With r2SCAN, we obtain for Li2CdSnSe2Te2 (C2) a conduction-band effective mass of 0.19 m_e.